Calculated properties

When La5Ni2Au5 [C2/m] is calculated with r2SCAN, the mean atoms-in-molecules (AIM) basin volume for La is 22.6 Å^3, the mean atoms-in-molecules (AIM) basin volume for Ni is 17.4 Å^3 and the mean atoms-in-molecules (AIM) basin volume for Au is 29.7 Å^3.

When Cu4Ba2Te4O11Cl4 [No. 2] is calculated with r²SCAN+U, the mean atoms-in-molecules (AIM) basin volume for Ba is 23.2 Å^3, the mean atoms-in-molecules (AIM) basin volume for Cu is 12.8 Å^3, the mean atoms-in-molecules (AIM) basin volume for Te is 19.3 Å^3, the mean atoms-in-molecules (AIM) basin volume for Cl is 28.7 Å^3 and the mean atoms-in-molecules (AIM) basin volume for O is 14.0 Å^3.

We ran r2SCAN on BaBe2BO3F3 [No. 173] and found that its mean atoms-in-molecules (AIM) basin volume for Ba is 24.6 Å^3, its mean atoms-in-molecules (AIM) basin volume for Be is 1.3 Å^3, its mean atoms-in-molecules (AIM) basin volume for B is 1.5 Å^3, its mean atoms-in-molecules (AIM) basin volume for O is 14.6 Å^3 and its mean atoms-in-molecules (AIM) basin volume for F is 15.0 Å^3.

When La2GeAt2 [No. 166] is calculated with r²SCAN+rVV10, the mean atoms-in-molecules (AIM) basin volume for La is 24.6 Å^3, the mean atoms-in-molecules (AIM) basin volume for Ge is 38.7 Å^3 and the mean atoms-in-molecules (AIM) basin volume for At is 53.0 Å^3.

When the mercury cadmium telluride HgCd2Te3 [No. 36] is calculated with r²SCAN+rVV10, the mean atoms-in-molecules (AIM) basin volume for Hg is 29.6 Å^3, the mean atoms-in-molecules (AIM) basin volume for Cd is 24.5 Å^3 and the mean atoms-in-molecules (AIM) basin volume for Te is 42.9 Å^3.

We ran r2SCAN on intermetallic La4Pd2Sn5 [No. 12] and found that its mean atoms-in-molecules (AIM) basin volume for La is 25.3 Å^3, its mean atoms-in-molecules (AIM) basin volume for Pd is 22.0 Å^3 and its mean atoms-in-molecules (AIM) basin volume for Sn is 31.5 Å^3.

When AcK2IO6 [No. 225] is calculated with r2SCAN, the mean atoms-in-molecules (AIM) basin volume for K is 19.0 Å^3, the mean atoms-in-molecules (AIM) basin volume for Ac is 21.2 Å^3, the mean atoms-in-molecules (AIM) basin volume for I is 8.3 Å^3 and the mean atoms-in-molecules (AIM) basin volume for O is 15.6 Å^3.

When intermetallic SrMg7Al5 [No. 44] is calculated with r2SCAN, the mean atoms-in-molecules (AIM) basin volume for Sr is 21.0 Å^3, the mean atoms-in-molecules (AIM) basin volume for Mg is 9.8 Å^3 and the mean atoms-in-molecules (AIM) basin volume for Al is 36.1 Å^3.

When intermetallic Mg2Pd5Ag [No. 55] is calculated with r2SCAN, the mean atoms-in-molecules (AIM) basin volume for Mg is 5.5 Å^3, the mean atoms-in-molecules (AIM) basin volume for Pd is 19.1 Å^3 and the mean atoms-in-molecules (AIM) basin volume for Ag is 17.8 Å^3.

When CuNb4S8 [P63/mmc] is calculated with r2SCAN, the mean atoms-in-molecules (AIM) basin volume for Cu is 11.0 Å^3, the mean atoms-in-molecules (AIM) basin volume for Nb is 12.8 Å^3 and the mean atoms-in-molecules (AIM) basin volume for S is 21.9 Å^3.

We ran r2SCAN on the lanthanum nickel silicide LaNi2Si2 [No. 129] and found that its mean atoms-in-molecules (AIM) basin volume for La is 19.6 Å^3, its mean atoms-in-molecules (AIM) basin volume for Ni is 14.6 Å^3 and its mean atoms-in-molecules (AIM) basin volume for Si is 15.8 Å^3.

We ran r2SCAN on Hf4InC2S [P-6m2] and found that its mean atoms-in-molecules (AIM) basin volume for Hf is 13.3 Å^3, its mean atoms-in-molecules (AIM) basin volume for In is 27.9 Å^3, its mean atoms-in-molecules (AIM) basin volume for C is 14.3 Å^3 and its mean atoms-in-molecules (AIM) basin volume for S is 20.3 Å^3.

When CmNi2Pt3 [P6/mmm] is calculated with r2SCAN, the mean Bader volume per curium atom is 19.1 Å^3, the mean atoms-in-molecules (AIM) basin volume for Ni is 11.4 Å^3 and the mean atoms-in-molecules (AIM) basin volume for Pt is 18.8 Å^3.

We ran r2SCAN on intermetallic Sr2MgRh3Zn4 [No. 115] and found that its mean atoms-in-molecules (AIM) basin volume for Sr is 18.3 Å^3, its mean atoms-in-molecules (AIM) basin volume for Mg is 7.3 Å^3, its mean atoms-in-molecules (AIM) basin volume for Rh is 25.8 Å^3 and its mean atoms-in-molecules (AIM) basin volume for Zn is 18.5 Å^3.

When Fe3Co5 [Amm2] is calculated with r2SCAN, the mean atoms-in-molecules (AIM) basin volume for Fe is 11.0 Å^3 and the mean atoms-in-molecules (AIM) basin volume for Co is 11.4 Å^3.

When C16H18N4O2 [P-1] is calculated with r²SCAN+rVV10, the mean atoms-in-molecules (AIM) basin volume for C is 8.7 Å^3, the mean atoms-in-molecules (AIM) basin volume for H is 5.8 Å^3, the mean atoms-in-molecules (AIM) basin volume for O is 18.6 Å^3 and the mean atoms-in-molecules (AIM) basin volume for N is 13.8 Å^3.

When intermetallic Mg4Au2Zn [No. 166] is calculated with r2SCAN, the mean atoms-in-molecules (AIM) basin volume for Mg is 6.7 Å^3, the mean atoms-in-molecules (AIM) basin volume for Au is 42.1 Å^3 and the mean atoms-in-molecules (AIM) basin volume for Zn is 21.7 Å^3.

When GaInZnSeS3 [No. 1] is calculated with r2SCAN, the mean atoms-in-molecules (AIM) basin volume for Zn is 13.8 Å^3, the mean atoms-in-molecules (AIM) basin volume for In is 19.2 Å^3, the mean atoms-in-molecules (AIM) basin volume for Ga is 13.0 Å^3, the mean atoms-in-molecules (AIM) basin volume for Se is 32.0 Å^3 and the mean atoms-in-molecules (AIM) basin volume for S is 29.1 Å^3.

We ran r2SCAN on intermetallic Nb6IrPt [No. 200] and found that its mean atoms-in-molecules (AIM) basin volume for Nb is 15.0 Å^3, its mean atoms-in-molecules (AIM) basin volume for Ir is 23.8 Å^3 and its mean atoms-in-molecules (AIM) basin volume for Pt is 23.3 Å^3.

We ran r²SCAN+rVV10 on Al(OH)2Br·2H2O [C2/c] and found that its mean atoms-in-molecules (AIM) basin volume for Al is 3.1 Å^3, its mean atoms-in-molecules (AIM) basin volume for O is 16.5 Å^3, its mean atoms-in-molecules (AIM) basin volume for H is 2.3 Å^3 and its mean atoms-in-molecules (AIM) basin volume for Br is 42.8 Å^3.

We ran r2SCAN on the barium strontium ruthenium oxide BaSrRuO4 [No. 107] and found that its mean atoms-in-molecules (AIM) basin volume for Ba is 22.0 Å^3, its mean atoms-in-molecules (AIM) basin volume for Sr is 16.8 Å^3, its mean atoms-in-molecules (AIM) basin volume for Ru is 10.4 Å^3 and its mean atoms-in-molecules (AIM) basin volume for O is 13.1 Å^3.

We ran r2SCAN on BeSiP2 [I-42d] and found that its mean atoms-in-molecules (AIM) basin volume for Be is 2.3 Å^3, its mean atoms-in-molecules (AIM) basin volume for Si is 8.5 Å^3 and its mean atoms-in-molecules (AIM) basin volume for P is 28.0 Å^3.

We ran r2SCAN on Sr2Rh3IrSb4 [P-4m2] and found that its mean atoms-in-molecules (AIM) basin volume for Sr is 18.5 Å^3, its mean atoms-in-molecules (AIM) basin volume for Rh is 22.0 Å^3, its mean atoms-in-molecules (AIM) basin volume for Ir is 24.7 Å^3 and its mean atoms-in-molecules (AIM) basin volume for Sb is 23.2 Å^3.

When Sr4N2ICl [No. 166] is calculated with r²SCAN+rVV10, the mean atoms-in-molecules (AIM) basin volume for Sr is 19.1 Å^3, the mean atoms-in-molecules (AIM) basin volume for N is 23.1 Å^3, the mean atoms-in-molecules (AIM) basin volume for I is 42.5 Å^3 and the mean atoms-in-molecules (AIM) basin volume for Cl is 31.7 Å^3.